Computed values

compound & space group & system & method & mean nearest-neighbour (NN) spacing [Å] & film thickness t from the outermost nuclear positions [Å] & smallest interatomic separation [Å] \\
\hline
CeTiGe & P4/nmm, No. 129 & (100) surface, 8.0 Å thick layer & DFT-PBEsol & 2.725 & 6.414 & 2.604 \\
Hf$_3$Zn$_2$ & P4/mmm, No. 123 & (101) surface, 6.3 Å thick layer & DFT (r2SCAN) & 2.812 & 6.535 & 2.759 \\